crystal  space group  theory  result
Fr2KPbF6  Fm-3m  r²SCAN  shortest Pb–F distance 2.24 Å; shortest K–F distance 2.56 Å; shortest Fr–F distance 3.40 Å
Ba₂MgZn₄Ge₃  P-4m2, No. 115  r²SCAN  shortest Zn–Ge distance 2.60 Å; shortest Mg–Zn distance 2.72 Å; shortest Ba–Ge distance 3.38 Å
Ba₈Bi₅At  I-4, No. 82  r²SCAN+rVV10  shortest Ba–Bi distance 3.48 Å; shortest Ba–At distance 3.70 Å
WMn₂B₄  Immm, No. 71  r²SCAN  nearest-neighbour spacing d(B–B) 1.79 Å; shortest Mn–B distance 2.14 Å; shortest W–B distance 2.34 Å
Ba₂Cd₃Bi₄  Cmce, No. 64  r²SCAN+rVV10  shortest Cd–Bi distance 2.95 Å; shortest Ba–Bi distance 3.63 Å
Ca₈Ir₂Ga  C2/m, No. 12  r²SCAN  shortest Ca–Ir distance 2.92 Å; shortest Ca–Ga distance 3.19 Å
CuMnS2  P-4m2  r²SCAN  shortest Cu–S distance 2.27 Å; shortest Mn–S distance 2.34 Å
C₁₆H₁₃CuIN₂P  P-1, No. 2  r²SCAN+rVV10  shortest H–C distance 1.08 Å; shortest N–C distance 1.34 Å; nearest-neighbour spacing d(C–C) 1.38 Å; shortest C–P distance 1.82 Å; shortest N–Cu distance 2.02 Å; shortest Cu–I distance 2.58 Å
TaNb9  P4/mmm  r²SCAN  nearest-neighbour spacing d(Nb–Nb) 2.85 Å; shortest Ta–Nb distance 2.87 Å
K₃PH₆  Cmc2₁, No. 36  r²SCAN  nearest-neighbour spacing d(H–H) 0.75 Å; shortest P–H distance 1.42 Å; shortest K–H distance 2.67 Å
Rb₃CaGe₂Cl₉  P-3m1, No. 164  r²SCAN+rVV10  shortest Ge–Cl distance 2.60 Å; shortest Ca–Cl distance 2.66 Å; shortest Rb–Cl distance 3.69 Å
CaPt₇Bi₂P₂  I4/mmm, No. 139  r²SCAN  shortest Pt–P distance 2.28 Å; shortest Ca–Pt distance 2.82 Å; shortest Pt–Bi distance 2.83 Å